- Ca2Rh4Sn3Sb in P-4m2, neutral Rh vacancy (site 3 of 3), 30-atom cell: r2SCAN average nearest-neighbor outward relaxation at the defect site -0.102 Å, maximum change in position of a host atom 0.152 Å
- tetragonal Hf$_{2}$Zr$_{2}$O in P4/mmm, point defect V$_{\mathrm{Hf}}$ (q = 0) (14-fold site), 40-atom cell: r2SCAN average nearest-neighbor outward relaxation at the defect site 0.059 Å, maximum change in position of a host atom 0.063 Å
- monoclinic RbLiCdS$_{2}$ in C2/m, point defect V$_{\mathrm{S}}$ (q = 0) (5-fold site), 30-atom cell: r2SCAN average nearest-neighbor outward relaxation at the defect site -0.086 Å, maximum change in position of a host atom 0.530 Å
- Nb2Co12P7 in P-6, neutral Co-on-P antisite (next to 9 Co), 42-atom cell: PBEsol average nearest-neighbor outward relaxation at the defect site 0.120 Å, maximum change in position of a host atom 0.200 Å
- orthorhombic WRuCu$_{2}$Al$_{6}$ in Amm2, point defect W$_{\mathrm{Cu}}$ (q = 0) (14-fold site), 30-atom cell: r2SCAN average nearest-neighbor outward relaxation at the defect site 0.034 Å, maximum change in position of a host atom 0.407 Å
- tetragonal Fe$_{4}$Co$_{3}$ in I4/mmm, point defect V$_{\mathrm{Co}}$ (q = 0) (site 1 of 2), 35-atom cell: PBEsol average nearest-neighbor outward relaxation at the defect site -0.089 Å, maximum change in position of a host atom 0.089 Å
- orthorhombic IrNi$_{3}$Ge$_{2}$ in Pmc2$_{1}$, point defect V$_{\mathrm{Ge}}$ (q = 0) (next to 4 Ir and 5 Ni), 24-atom cell: r2SCAN average nearest-neighbor outward relaxation at the defect site -0.064 Å, maximum change in position of a host atom 0.197 Å
- W2TiMoTe8 in P-6m2, neutral Te vacancy (site 4 of 4), 36-atom cell: r2SCAN+rVV10 average nearest-neighbor outward relaxation at the defect site 0.814 Å, maximum change in position of a host atom 1.760 Å
- Rb2CaAgF6 in P4/mmm, neutral Rb vacancy, 30-atom cell: PBEsol average nearest-neighbor outward relaxation at the defect site 0.122 Å, maximum change in position of a host atom 0.199 Å
- ZrW2O8 in Pmn21, neutral W vacancy (site 2 of 2), 44-atom cell: HSE06 average nearest-neighbor outward relaxation at the defect site -0.686 Å, maximum change in position of a host atom 1.188 Å
- monoclinic Hg$_{6}$SeTe$_{5}$ in Pm, point defect V$_{\mathrm{Te}}$ (q = 0) (site 1 of 5), 24-atom cell: PBEsol average nearest-neighbor outward relaxation at the defect site -0.271 Å, maximum change in position of a host atom 2.993 Å
- tetragonal Ca$_{2}$Pd$_{3}$AgSb$_{4}$ in P$\bar{4}$m2, point defect V$_{\mathrm{Sb}}$ (q = 0) (site 1 of 3), 30-atom cell: r2SCAN average nearest-neighbor outward relaxation at the defect site 0.054 Å, maximum change in position of a host atom 0.179 Å
- monoclinic InGa$_{2}$AsSb$_{2}$ in Pm, point defect V$_{\mathrm{In}}$ (q = 0) (next to 1 As and 3 Sb), 24-atom cell: r2SCAN average nearest-neighbor outward relaxation at the defect site -0.349 Å, maximum change in position of a host atom 0.482 Å
- TaNb3W3Mo in R3m, neutral Mo-on-Nb antisite (next to 6 Nb and 2 W), 32-atom cell: r2SCAN average nearest-neighbor outward relaxation at the defect site -0.025 Å, maximum change in position of a host atom 0.029 Å
- orthorhombic ZrTa$_{3}$C$_{4}$ in Pmmm, point defect V$_{\mathrm{Ta}}$ (q = 0) (site 1 of 2), 32-atom cell: r2SCAN average nearest-neighbor outward relaxation at the defect site 0.080 Å, maximum change in position of a host atom 0.108 Å
- Hf2TaGe6 in C222, neutral Ge vacancy (next to 5 Ge, 4 Hf and 1 Ta), 36-atom cell: r2SCAN average nearest-neighbor outward relaxation at the defect site -0.021 Å, maximum change in position of a host atom 0.261 Å
- Cd5HgTe6 in P1, neutral Te vacancy (site 2 of 6), 24-atom cell: HSE06 average nearest-neighbor outward relaxation at the defect site -0.194 Å, maximum change in position of a host atom 2.294 Å
- tetragonal Ti$_{2}$WRu in P4/mmm, point defect V$_{\mathrm{W}}$ (q = 0), 32-atom cell: r2SCAN average nearest-neighbor outward relaxation at the defect site -0.077 Å, maximum change in position of a host atom 0.089 Å
- monoclinic ZrCu$_{3}$ in C2/m, point defect V$_{\mathrm{Cu}}$ (q = 0) (site 2 of 3), 36-atom cell: r2SCAN average nearest-neighbor outward relaxation at the defect site -0.087 Å, maximum change in position of a host atom 0.213 Å
- tetragonal HfTi$_{2}$Zn$_{3}$ in P4/mmm, point defect Hf$_{\mathrm{Ti}}$ (q = 0), 24-atom cell: r2SCAN average nearest-neighbor outward relaxation at the defect site 0.039 Å, maximum change in position of a host atom 0.076 Å
- tetragonal Ga$_{4}$PAs$_{3}$ in P$\bar{4}$m2, point defect Ga$_{\mathrm{As}}$ (q = 0) (site 2 of 2), 32-atom cell: r2SCAN average nearest-neighbor outward relaxation at the defect site 0.017 Å, maximum change in position of a host atom 0.054 Å
- cubic Sc$_{2}$Rh$_{6}$B in Fm$\bar{3}$m, point defect V$_{\mathrm{Sc}}$ (q = 0), 36-atom cell: r2SCAN average nearest-neighbor outward relaxation at the defect site -0.044 Å, maximum change in position of a host atom 0.048 Å
- YMn2Si in R3m, neutral Mn vacancy (site 1 of 2), 32-atom cell: PBEsol average nearest-neighbor outward relaxation at the defect site -0.016 Å, maximum change in position of a host atom 0.094 Å
- CuTi4InSe8 in I-4m2, neutral Se vacancy (next to 1 In and 3 Ti), 28-atom cell: r2SCAN average nearest-neighbor outward relaxation at the defect site -0.072 Å, maximum change in position of a host atom 0.841 Å